Computed values

Ti5CN4 (No. 139), neutral v_Ti (next to 4 C and 2 N), 50-site supercell, all Δμ = 0 relative to the elemental phases
functional: DFT (LDA)
remark: doubtful: it includes the strain energy of another functional's geometry
formation energy: 6.56 eV

intermetallic Zr2V3Al (No. 166), neutral Va_V, 24-site supercell, all Δμ = 0 relative to the elemental phases
functional: LAK
remark: doubtful: it includes the strain energy of another functional's geometry
formation energy: 1.58 eV

francium platinum hydride Fr2PtH4 (No. 139), neutral v_Fr, 28-site supercell, all Δμ = 0 relative to the elemental phases
functional: DFT-PBEsol
formation energy: 3.59 eV

intermetallic LaYAuZn (No. 99), neutral v_Y, 32-site supercell, all Δμ = 0 relative to the elemental phases
functional: r²SCAN+SOC
remark: doubtful: it includes the strain energy of another functional's geometry
formation energy: 1.53 eV

intermetallic LaPt2Zn2 (No. 123), neutral Zn_i, 30-site supercell, all Δμ = 0 relative to the elemental phases
functional: SOGGA
remark: doubtful: it includes the strain energy of another functional's geometry
formation energy: 0.57 eV

In8P3As2Sb3 (No. 8), neutral v_In (site 3 of 8), 48-site supercell, all Δμ = 0 relative to the elemental phases
functional: hybrid DFT (HSE06)
remark: doubtful: it includes the strain energy of another functional's geometry
formation energy: 4.27 eV

barium copper silicide Ba3Cu2Si4 (No. 12), neutral Si_i, 27-site supercell, all Δμ = 0 relative to the elemental phases
functional: hybrid DFT (HSE06)
remark: doubtful: it includes the strain energy of another functional's geometry
formation energy: 0.74 eV

intermetallic Ca2AuGa (No. 123), neutral Au_Ca, 32-site supercell, all Δμ = 0 relative to the elemental phases
functional: hybrid DFT (HSE06)
remark: doubtful: it includes the strain energy of another functional's geometry
formation energy: 0.09 eV

SnSi3 (Pmmn), neutral Si-on-Sn antisite, 32-atom cell, Sn-rich
functional: hybrid DFT (HSE06)
remark: doubtful: it includes the strain energy of another functional's geometry
formation energy: -0.25 eV

intermetallic BaZnGa2Al (No. 119), neutral O_i, 25-site supercell, all Δμ = 0 relative to the elemental phases
functional: hybrid DFT (HSE06)
remark: doubtful: it includes the strain energy of another functional's geometry
formation energy: -2.85 eV

hexagonal LaBr3 (P63/m), neutral Br vacancy, 24-atom cell, Br-rich
functional: hybrid DFT (HSE06)
remark: doubtful: it includes the strain energy of another functional's geometry
formation energy: 3.58 eV

SnGe2SSe2 (P3m1), neutral Se-on-Sn antisite (next to 3 S and 3 Se), 36-atom cell, from the pure elements
functional: MS1
remark: doubtful: it includes the strain energy of another functional's geometry
formation energy: 0.61 eV